First-principles data

At the DFT-r2SCAN level, Nb9O21(PO4) [C2] shows an energy spacing of the two uppermost valence bands of 0.00 eV.
According to DFT-r2SCAN, SrAl4S7 [Pmn21] has an energy spacing of the two uppermost valence bands of 0.00 eV.
According to r2SCAN+rVV10, C15H10BrClO3S [P-1] has an energy spacing of the two uppermost valence bands of 0.18 eV.
According to r2SCAN+rVV10, Rb2PbSnBr6 [P21/c] has an energy spacing of the two uppermost valence bands of 0.56 eV.
At the r2SCAN+rVV10 level, BaCuScTeSe2 [Cmcm] shows an energy spacing of the two uppermost valence bands of 0.12 eV.
According to DFT-r2SCAN, K2TcN3 [Cmcm] has an energy spacing of the two uppermost valence bands of 0.00 eV.
According to DFT-r2SCAN, Fr2SeF6 [P-3m1] has an energy spacing of the two uppermost valence bands of 2.11 eV.
According to r2SCAN+rVV10, C32H22O2 [P-1] has an energy spacing of the two uppermost valence bands of 1.15 eV.
According to r2SCAN+rVV10, C13SbN2H11Br2 [Cm] has an energy spacing of the two uppermost valence bands of 0.66 eV.
According to DFT-r2SCAN, YSiBO5 [P3121] has an energy spacing of the two uppermost valence bands of 0.96 eV.
At the r2SCAN+rVV10 level, TlAgMgSe2 [Cmme] shows an energy spacing of the two uppermost valence bands of 0.55 eV.
According to DFT-r2SCAN, PdP2O6 [Pmna] has an energy spacing of the two uppermost valence bands of 0.00 eV.